DFT results

With DFT-PBEsol, we obtain for cubic GeSiO4 (space group F-43m, no. 216) (on the lattice of SnSiO4) (remark: doubtful) a harmonic mean of the directional hole effective masses of 1.823 m_0. With SCAN, we obtain for tetragonal Li2BaTa2O7 (space group I4/mmm, no. 139) (-1.5% uniaxial strain along [110]) a harmonic mean of the directional hole effective masses of 1.415 m_0. Calculations on tetragonal Pb3Zr2O7 (space group I4/mmm, no. 139) with WC yield a harmonic mean of the directional hole effective masses of 0.525 m_0. With DFT-PBE, we obtain for orthorhombic Li4TiO4 (space group Cmcm, no. 63) (-1% uniaxial strain along [001]) (remark: doubtful) a harmonic mean of the directional hole effective masses of 2.358 m_0. Calculations on AlBN2 (space group Cm) (+1% biaxial strain in the (001) plane) with DFT-PBEsol (remark: doubtful) yield a harmonic mean of the directional hole effective masses of 0.957 m_0. Calculations on ScIn2AlO6 (space group R3) (on the lattice of ScGa2AlO6) with DFT-r2SCAN (remark: doubtful) yield a harmonic mean of the directional hole effective masses of 1.284 m_0. Calculations on corundum-type In2O3 (+3.6% biaxial strain in the (0001) plane, other dimensions held) with DFT-PBEsol yield a harmonic mean of the directional hole effective masses of 2.672 m_0, an energy difference ΔE with respect to the unstrained lattice of 40.79 meV/atom and a mean biaxial stress (tension positive) of 12.73 GPa. With DFT-r2SCAN, we obtain for monoclinic La3YO6 (space group Pm, no. 6) (-1.5% biaxial strain in the (001) plane, other dimensions held) (remark: doubtful) a harmonic mean of the directional hole effective masses of 1.603 m_0. Calculations on monoclinic Cs2BiPO4 (space group C2, no. 5) with DFT-PBE (remark: doubtful) yield a harmonic mean of the directional hole effective masses of 3.522 m_0. Calculations on rhombohedral Lu2GaAlO6 (space group R3, no. 146) with DFT (LDA) yield a harmonic mean of the directional hole effective masses of 1.633 m_0. Calculations on monoclinic Au2AsPO8 (space group C2, no. 5) with DFT-PBEsol yield a harmonic mean of the directional hole effective masses of 2.492 m_0. With DFT-PBE, we obtain for orthorhombic Ge3HfO8 (space group Immm, no. 71) (+1.5% uniaxial strain along [010]) a harmonic mean of the directional hole effective masses of 1.658 m_0, an energy difference ΔE with respect to the unstrained lattice of 2.163 meV/atom and a uniaxial normal stress (compression negative) of 4.277 GPa. With AM05, we obtain for a sheet of PtPdSe2S2 (-0.8% biaxial strain in its plane) (remark: doubtful) a harmonic mean of the directional hole effective masses of 0.864 m_0. Calculations on β-Ge3N4 with LAK (remark: doubtful) yield a harmonic mean of the directional hole effective masses of 5.647 m_0. Calculations on CaPbHf2O6 (space group P4mm) with DFT-PBE (remark: doubtful) yield a harmonic mean of the directional hole effective masses of 1.570 m_0. Calculations on monoclinic K4AgAuBi2 (space group C2/m, no. 12) (-1% biaxial strain in the (100) plane) with DFT-r2SCAN yield a harmonic mean of the directional hole effective masses of 1.291 m_0, an energy difference ΔE with respect to the unstrained lattice of 0.607 meV/atom and a mean biaxial stress (tension positive) of -0.266 GPa. Calculations on trigonal Zr3Si5C8 (space group P3m1, no. 156) with DFT-r2SCAN yield a harmonic mean of the directional hole effective masses of 0.389 m_0. With DFT-PBEsol, we obtain for tetragonal BaSrHfSnO6 (space group P4/nmm, no. 129) (remark: doubtful) a harmonic mean of the directional hole effective masses of 1.239 m_0. Calculations on trigonal MgCd7S6Se2 (space group P3m1, no. 156) with DFT-PBEsol yield a harmonic mean of the directional hole effective masses of 0.344 m_0. With AM05, we obtain for Be3ZnO3S (space group Pm) a harmonic mean of the directional hole effective masses of 0.582 m_0. With PBE+D3(BJ), we obtain for orthorhombic Li2Sn2O5 (space group Ccc2, no. 37) (+0.5% uniaxial strain along [010]) a harmonic mean of the directional hole effective masses of 3.296 m_0. With DFT-r2SCAN, we obtain for monoclinic MgCd2ZnO4 (space group Pm, no. 6) a harmonic mean of the directional hole effective masses of 0.594 m_0. With PBE+D3(BJ), we obtain for AlB3N4 (space group Imm2) (at 1 GPa) (remark: doubtful) a harmonic mean of the directional hole effective masses of 1.124 m_0. With DFT-PBE, we obtain for monoclinic SnGeSi4N8 (space group Pm, no. 6) (-3% biaxial strain in the (001) plane) (remark: doubtful) a harmonic mean of the directional hole effective masses of 1.742 m_0 and an energy difference ΔE with respect to the unstrained lattice of 23.05 meV/atom.